LDA run on monoclinic Cu1 W7 (space group C2/m, monoclinic), with the lattice vectors of W7Ag finished: density of states within about 0.2 eV of the Fermi energy = 0.512 states/eV per atom
r2SCAN+SOC run on monoclinic Hf1 Nb5 (space group C2/m, monoclinic), uniaxially strained by -1.5% along [100] finished: density of states within about 0.2 eV of the Fermi energy = 1.384 states/eV per atom
r2SCAN run on tetragonal Cu1 Ru2 Ta1 (space group I-4m2, tetragonal), with the lattice vectors of TaRu2Pt finished: density of states within about 0.2 eV of the Fermi energy = 0.750 states/eV per atom, Fermi-surface average of v_F = 3.231 10⁵ m/s, spin polarization near E_F = 14.09 %, maximum local spin moment = 0.853 μ_B, isotropically averaged Drude plasma energy = 4.197 eV, intraband plasma energy for polarisation parallel to the basal plane = 4.316 eV
LAK run on ZrSn2 (space group Cmcm) finished: density of states within about 0.2 eV of the Fermi energy = 0.290 states/eV per atom